At the PBEsol level, ScNbO4 (C2/m) shows a bulk elastic modulus of 164 GPa. At the r2SCAN level, HfTaNbWSi2 (Cm) shows a bulk elastic modulus of 211 GPa. At the PET-OMAD-S (machine-learned potential) level, Mg3Zn2CdS3Se3 (Cm) shows a bulk elastic modulus of 56 GPa. According to HSE03, ordered Cs0.5Rb0.5CuF3 (I422) has a bulk elastic modulus of 30 GPa.